Relaxed structures from a DFT study of gaseous Fe(chd)(CO)3; name: tricarbonyl(1,3-cyclohexadiene)iron

They can include metastable forms and fragments. An ion may have rearranged or come apart. Learned potentials proposed many of the starting structures.

The neutral form of Fe(chd)(CO)3 (9 C, 1 Fe, 8 H and 3 O atoms, singlet), relaxed in ωB97X-D3(BJ):
21
pbc="F F F"
Fe -0.222 -1.031 -0.319
C 0.942 1.256 1.178
C -0.523 1.651 0.924
C -1.092 0.85 -0.238
C -0.314 0.676 -1.428
C 1.035 0.313 -1.194
C 1.379 0.185 0.19
H 1.609 2.131 1.087
H 1.072 0.878 2.204
H -0.61 2.729 0.701
H -1.137 1.474 1.82
H -2.174 0.948 -0.379
H -0.737 0.683 -2.436
H 1.701 0.027 -2.013
H 2.353 -0.271 0.406
C -0.6 -1.352 1.387
O -0.827 -1.499 2.498
C 0.845 -2.428 -0.703
O 1.556 -3.294 -0.929
C -1.659 -1.753 -1.127
O -2.595 -2.173 -1.629

The cation of Fe(chd)(CO)3 (9 C, 1 Fe, 8 H and 3 O atoms, charge +1, doublet), relaxed in ωB97X-D3(BJ):
21
pbc="F F F"
Fe 0.293 -0.651 0.93
C -1.126 1.241 -0.967
C -0.331 0.289 -1.884
C 0.879 -0.307 -1.2
C 1.606 0.409 -0.25
C 0.863 1.302 0.609
C -0.516 1.368 0.411
H -1.147 2.261 -1.388
H -2.179 0.937 -0.885
H 0.05 0.827 -2.768
H -0.97 -0.512 -2.283
H 1.383 -1.127 -1.721
H 2.659 0.19 -0.047
H 1.343 1.77 1.473
H -1.119 1.878 1.17
C -0.284 -0.572 2.707
O -0.667 -0.478 3.764
C 1.165 -2.302 1.046
O 1.696 -3.297 1.056
C -1.316 -1.381 0.292
O -2.283 -1.844 -0.064

The anion of Fe(chd)(CO)3 (9 C, 1 Fe, 8 H and 3 O atoms, charge -1, doublet), relaxed in ωB97X-D3(BJ):
21
pbc="F F F"
Fe -0.637 -1.306 -0.16
C 1.057 1.278 1.163
C -0.4 1.603 0.802
C -0.962 0.686 -0.275
C -0.079 0.264 -1.333
C 1.356 0.575 -1.2
C 1.903 1.065 -0.07
H 1.48 2.081 1.793
H 1.077 0.358 1.776
H -0.441 2.652 0.438
H -1.024 1.559 1.711
H -1.995 0.926 -0.556
H -0.456 0.169 -2.357
H 2.003 0.37 -2.064
H 2.984 1.239 -0.01
C -1.023 -1.55 1.55
O -1.308 -1.679 2.671
C 0.505 -2.579 -0.644
O 1.234 -3.424 -0.971
C -2.143 -1.958 -0.889
O -3.13 -2.33 -1.374
